{"compound": "Al2 B6 N5 P3", "space_group": "No. 156", "system": "+1% strain applied along the [11̄00] axis", "method": "SevenNet-0 (machine-learned potential)", "volume per atom [Å³/atom]": 9}
{"compound": "Cd1 Ge1 Rb2", "space_group": "No. 63", "method": "TASK", "theoretical direct gap Eg,dir [eV]": 0.836}